DFT (PBE) run on YCr6Ge6 (P6/mmm, No. 191), [0001] axis strained uniaxially by +1% finished: density of electronic states g(E) within roughly 0.4 eV on either side of the Fermi level = 0.784 states/eV per atom
DFT (PBE) run on Y2Pt8GaAl (Cmmm, No. 65), keeping the Y2Ni8GaAl lattice finished: density of electronic states g(E) within roughly 0.4 eV on either side of the Fermi level = 0.318 states/eV per atom
DFT (PBE) run on Ir5CoAl6 (Cmmm) finished: density of electronic states g(E) within roughly 0.4 eV on either side of the Fermi level = 0.252 states/eV per atom, spin polarisation near the Fermi level = 25.30 %, largest single-site spin moment (m_max) = 0.658 μB
SCAN run on Mo3ReS4Te4 (Pm), at 1 GPa finished: density of electronic states g(E) within roughly 0.4 eV on either side of the Fermi level = 0.309 states/eV per atom
r2SCAN meta-GGA run on WMo7N8 (Cm, No. 8) finished: density of electronic states g(E) within roughly 0.4 eV on either side of the Fermi level = 0.377 states/eV per atom
DFT (PBEsol) run on HfTaCN (P3m1, No. 156), P3m1 atomic arrangement with 62% mixed pairs finished: density of electronic states g(E) within roughly 0.4 eV on either side of the Fermi level = 0.578 states/eV per atom, energy per atom referenced to the P3m1-ordered phase with 25% unlike pairs = -6.638 meV atom⁻¹
DFT (PBEsol) run on Ti3AlC2 (P63/mmc), -3% biaxial strain in the (0001) plane (remark: doubtful: the average over energy may be far from the value at the Fermi level itself, and can even change the other way) finished: density of electronic states g(E) within roughly 0.4 eV on either side of the Fermi level = 0.348 states/eV per atom
DFT-LDA run on Ga3N2P (P3m1, No. 156), +2.4% equibiaxial strain in (0001), other strain components zero finished: density of electronic states g(E) within roughly 0.4 eV on either side of the Fermi level = 0.046 states/eV per atom
DFT (PBEsol) run on RuCo2Ni2Si10 (I4mm), -2.25% biaxial strain in the (001) plane finished: density of electronic states g(E) within roughly 0.4 eV on either side of the Fermi level = 0.282 states/eV per atom, E_strain = 7.730 meV atom⁻¹, mean in-plane stress (negative in compression) = -4.265 GPa
DFT (PBE) run on HfNbZrTiO8 (I-4, No. 82) (remark: doubtful) finished: density of electronic states g(E) within roughly 0.4 eV on either side of the Fermi level = 0.347 states/eV per atom, spin polarisation near the Fermi level = 29.41 %
r2SCAN meta-GGA run on Ni2PCl (P4mm, No. 99) finished: density of electronic states g(E) within roughly 0.4 eV on either side of the Fermi level = 0.811 states/eV per atom
DFT-LDA run on W2ReO9 (Cmmm, No. 65), [100] axis strained uniaxially by +0.75% (remark: doubtful) finished: density of electronic states g(E) within roughly 0.4 eV on either side of the Fermi level = 0.141 states/eV per atom
r2SCAN meta-GGA run on NbO2 (C2/m, No. 12), [001] axis strained by -4.5%, remaining dimensions unchanged (remark: doubtful: the average over energy may be far from the value at the Fermi level itself, and can even change the other way) finished: density of electronic states g(E) within roughly 0.4 eV on either side of the Fermi level = 0.294 states/eV per atom
DFT (PBEsol) run on Ru4Pt2NiAl7 (P4mm, No. 99), under an applied pressure of 12 GPa finished: density of electronic states g(E) within roughly 0.4 eV on either side of the Fermi level = 0.420 states/eV per atom
rev-vdW-DF2 run on Sc2Ge3Te6 (R3m), +2% biaxial strain in the (0001) plane finished: density of electronic states g(E) within roughly 0.4 eV on either side of the Fermi level = 0.267 states/eV per atom, E_strain = 5.343 meV atom⁻¹, mean in-plane stress (negative in compression) = 1.463 GPa
DFT (PBEsol) run on HfTa5C6 (P-3m1, No. 164) finished: density of electronic states g(E) within roughly 0.4 eV on either side of the Fermi level = 0.292 states/eV per atom
revTPSS run on WMo3O8 (P2/m, No. 10) finished: density of electronic states g(E) within roughly 0.4 eV on either side of the Fermi level = 0.358 states/eV per atom
DFT (PBE) run on skutterudite LaOs4Sb12, under an applied pressure of 8 GPa (remark: doubtful) finished: density of electronic states g(E) within roughly 0.4 eV on either side of the Fermi level = 0.311 states/eV per atom
WC run on Zr2Nb4C3N3 (P3m1) finished: density of electronic states g(E) within roughly 0.4 eV on either side of the Fermi level = 0.299 states/eV per atom
DFT (PBE) run on HfTi3Ge2Si6 (P2), +0.75% biaxial strain in the (001) plane finished: density of electronic states g(E) within roughly 0.4 eV on either side of the Fermi level = 0.366 states/eV per atom, E_strain = 1.327 meV atom⁻¹, mean in-plane stress (negative in compression) = 2.079 GPa
DFT (PBEsol) run on CoMnV2O7 (C2, No. 5), [010] axis strained uniaxially by +3% finished: density of electronic states g(E) within roughly 0.4 eV on either side of the Fermi level = 0.503 states/eV per atom, spin polarisation near the Fermi level = -49.17 %, largest single-site spin moment (m_max) = 3.690 μB, E_strain = 2.019 meV atom⁻¹, axial stress under uniaxial loading (tensile positive) = 2.009 GPa
r2SCAN meta-GGA run on Pb3CdSn2Se6 (Cmmm, No. 65), keeping the Pb3CdSn2S6 lattice (remark: doubtful) finished: density of electronic states g(E) within roughly 0.4 eV on either side of the Fermi level = 0.060 states/eV per atom
PBE+D3(BJ) run on NbMoS4 (P-3m1, No. 164) (remark: doubtful: the average over energy may be far from the value at the Fermi level itself, and can even change the other way) finished: density of electronic states g(E) within roughly 0.4 eV on either side of the Fermi level = 0.351 states/eV per atom
rev-vdW-DF2 run on In2Al4N5Sb (P3m1, No. 156), +1% (0001) biaxial strain finished: density of electronic states g(E) within roughly 0.4 eV on either side of the Fermi level = 0.118 states/eV per atom, E_strain = 2.646 meV atom⁻¹, mean in-plane stress (negative in compression) = 2.924 GPa
PBE+D3(BJ) run on VSnS3Se (P21/m), -1.5% uniaxial strain along [001] finished: density of electronic states g(E) within roughly 0.4 eV on either side of the Fermi level = 0.566 states/eV per atom, spin polarisation near the Fermi level = 46.06 %, largest single-site spin moment (m_max) = 0.837 μB, E_strain = 0.379 meV atom⁻¹, axial stress under uniaxial loading (tensile positive) = -0.471 GPa
DFT (PBEsol) run on Ru4IrCu3Al6 (Amm2, No. 38), +1% (001) biaxial strain finished: density of electronic states g(E) within roughly 0.4 eV on either side of the Fermi level = 0.511 states/eV per atom, E_strain = 2.953 meV atom⁻¹, mean in-plane stress (negative in compression) = 3.551 GPa
DFT (PBE) run on VNbO4 (P21, No. 4), alternating spin-up and spin-down (001) planes finished: density of electronic states g(E) within roughly 0.4 eV on either side of the Fermi level = 0.504 states/eV per atom, largest single-site spin moment (m_max) = 1.528 μB, energy relative to the ferromagnetically initialized configuration = 116.4 meV per V atom
DFT (PBEsol) run on Nb2TiVO8 (Cm), +1.5% uniaxial strain along [010] (remark: doubtful: the average over energy may be far from the value at the Fermi level itself, and can even change the other way) finished: density of electronic states g(E) within roughly 0.4 eV on either side of the Fermi level = 0.404 states/eV per atom, spin polarisation near the Fermi level = 63.69 %
DFT (PBE) run on Ni5Au7AgIn3 (Amm2, No. 38) finished: density of electronic states g(E) within roughly 0.4 eV on either side of the Fermi level = 0.631 states/eV per atom
r2SCAN meta-GGA run on NiAgIn (P3m1, No. 156), keeping the NiCuIn lattice finished: density of electronic states g(E) within roughly 0.4 eV on either side of the Fermi level = 0.441 states/eV per atom
LDA (VWN) run on FeAl2 (Pmmm, No. 47) finished: density of electronic states g(E) within roughly 0.4 eV on either side of the Fermi level = 0.593 states/eV per atom, largest single-site spin moment (m_max) = 0.838 μB
DFT (PBEsol) run on Sc2Pt8AlSb (R3m, No. 160), under an applied pressure of 3 GPa finished: density of electronic states g(E) within roughly 0.4 eV on either side of the Fermi level = 0.473 states/eV per atom